We ran G0W0@r2SCAN, before the exciton on CdAl4Sb4S (R3m) and found that its calculated G₀W₀ quasiparticle gap (excitonic effects neglected) is 1.56 eV. We ran G0W0@r2SCAN, before the exciton on zircon scandium vanadate and found that its calculated G₀W₀ quasiparticle gap (excitonic effects neglected) is 4.68 eV. When Ga-jadeite (GaNaO6Si2) is calculated with G0W0@r2SCAN, before the exciton, the calculated G₀W₀ quasiparticle gap (excitonic effects neglected) is 7.94 eV. We ran G0W0@r2SCAN, before the exciton on cubic Mg3Se4Zn (No. 215) and found that its calculated G₀W₀ quasiparticle gap (excitonic effects neglected) is 4.01 eV. When hexagonal gallium iodate (Ga(IO3)3) (No. 173) is calculated with G0W0@r2SCAN, before the exciton, the calculated G₀W₀ quasiparticle gap (excitonic effects neglected) is 5.67 eV. When orthorhombic GaN2Sc (No. 26) is calculated with G0W0@r2SCAN, before the exciton, the calculated G₀W₀ quasiparticle gap (excitonic effects neglected) is 3.74 eV. We ran G0W0@r2SCAN, before the exciton on double perovskite barium indium tantalate and found that its calculated G₀W₀ quasiparticle gap (excitonic effects neglected) is 6.43 eV. When monoclinic GeSc2Te4 (No. 10) is calculated with G0W0@r2SCAN, before the exciton, the calculated G₀W₀ quasiparticle gap (excitonic effects neglected) is 1.27 eV. We ran G0W0@r2SCAN, before the exciton on orthorhombic AuLaO3 (No. 57) and found that its calculated G₀W₀ quasiparticle gap (excitonic effects neglected) is 3.69 eV. We ran G0W0@r2SCAN, before the exciton on monoclinic AlN3SiSr (No. 4) and found that its calculated G₀W₀ quasiparticle gap (excitonic effects neglected) is 5.34 eV. We ran G0W0@r2SCAN, before the exciton on tetragonal double perovskite CdO6Sr2W (No. 87) and found that its calculated G₀W₀ quasiparticle gap (excitonic effects neglected) is 4.94 eV. When Sr2LaSbO6 (P21/c) is calculated with G0W0@r2SCAN, before the exciton, the calculated G₀W₀ quasiparticle gap (excitonic effects neglected) is 6.25 eV. We ran G0W0@r2SCAN, before the exciton on pseudobrookite-type O5Sc2Ti and found that its calculated G₀W₀ quasiparticle gap (excitonic effects neglected) is 5.41 eV. We ran G0W0@r2SCAN, before the exciton on monoclinic Ba2O3Zn (No. 15) and found that its calculated G₀W₀ quasiparticle gap (excitonic effects neglected) is 4.87 eV. When orthorhombic strontium pyrotantalate (Sr2Ta2O7) (No. 63) is calculated with G0W0@r2SCAN, before the exciton, the calculated G₀W₀ quasiparticle gap (excitonic effects neglected) is 5.12 eV. When tetragonal strontium gallium tantalate (Sr2GaTaO6) (No. 87) is calculated with G0W0@r2SCAN, before the exciton, the calculated G₀W₀ quasiparticle gap (excitonic effects neglected) is 6.34 eV.